First-principles data

compound & symmetry & system & method & surface energy per unit area [J/m²] \\
\hline
(11-20) FrLuS2 surface & R-3m & thickness t = 4.0 Å & r2SCAN+SOC & 0.34 \\